orthorhombic NbMoCo₂Si₂ (space group Pmn2₁, orthorhombic)
functional: r2SCAN
mean distance from Mo to its 11 nearest neighbours: 2.708 Å